Computed values

With r2SCAN+rVV10, we obtain for Na2TiAs2 in Ibam a density of 3.21 g/cm³, an energy above competing phases of 78 meV/atom and a cohesive energy of 3.36 eV/atom.

Calculations on PbCu4Au3O12 in Im-3 with r²SCAN yield a density of 9.84 g/cm³, an energy above competing phases of 37 meV/atom, a cohesive energy of 3.64 eV/atom and a states at Fermi level of 0.44 per eV per atom.

Calculations on Na2TlVO4 in I-42m with r²SCAN yield a density of 4.93 g/cm³, an energy above competing phases of 11 meV/atom and a cohesive energy of 4.64 eV/atom.

Calculations on KTi3C2O2 in R-3m with r²SCAN yield a density of 4.43 g/cm³, an energy above competing phases of 32 meV/atom, a cohesive energy of 6.32 eV/atom and a states at Fermi level of 0.15 per eV per atom.

With r²SCAN, we obtain for Ti4GaC2 in Pmma a density of 4.54 g/cm³, a cohesive energy of 5.84 eV/atom and a states at Fermi level of 0.626 per eV per atom.

Calculations on KTl3V2Sb2O12 in Pm with r2SCAN+rVV10 yield a density of 5.96 g/cm³ and a cohesive energy of 4.75 eV/atom.

Calculations on Mg3BeGa5 in P-62m with r²SCAN yield a density of 4.68 g/cm³, a cohesive energy of 2.65 eV/atom and a states at Fermi level of 0.243 per eV per atom.

Calculations on Ru7Nb3O20 in Cmm2 with r²SCAN yield a density of 6.61 g/cm³, a cohesive energy of 5.73 eV/atom and a states at Fermi level of 0.269 per eV per atom.

Calculations on FrLi2Al6Sb3Te6 in P-4m2 with r2SCAN+D4 yield a density of 4.52 g/cm³ and an energy above competing phases of 30 meV/atom.

In the lab, MoO3 (Pnma) shows a density of 4.69 g/cm³ (298 K). In the lab, MoO3 (orthorhombic, Pnma) shows a cohesive energy of 2136 kJ/mol (atomization energy at 0 K). Calculations on molybdic oxide (MoO3) in P212121 with r²SCAN yield a density of 3.97 g/cm³, an energy above competing phases of 6 meV/atom and a cohesive energy of 5.60 eV/atom.

Measurements on TaSe2 (2H, P63/mmc) find a density of 8.66 g/cm³. With r2SCAN+D4, we obtain for tantalum diselenide (TaSe2) in R-3m a density of 8.31 g/cm³, an energy above competing phases of 22 meV/atom and a states at Fermi level of 0.37 per eV per atom.

Calculations on PbV2O7 in P-1 with r2SCAN+U yield a density of 4.05 g/cm³.

With r²SCAN, we obtain for RbHfAsS in R3m a density of 6.00 g/cm³, an energy above competing phases of 32 meV/atom and a cohesive energy of 4.56 eV/atom.

Calculations on Ti2FeSi2 in C2/m with r²SCAN yield a density of 4.94 g/cm³, an energy above competing phases of 60 meV/atom, a cohesive energy of 5.32 eV/atom and a states at Fermi level of 0.42 per eV per atom.

In the lab, Cu4Al3 (ζ) shows a density of 5.6 g/cm³. With r²SCAN, we obtain for Cu4Al3 in R-3 a density of 6.30 g/cm³, an energy above competing phases of 24 meV/atom, a cohesive energy of 3.98 eV/atom and a states at Fermi level of 0.15 per eV per atom.

With r²SCAN, we obtain for Sc3Ga4Al7 in C2/m a density of 4.16 g/cm³, an energy above competing phases of 45 meV/atom, a cohesive energy of 3.85 eV/atom and a states at Fermi level of 0.40 per eV per atom.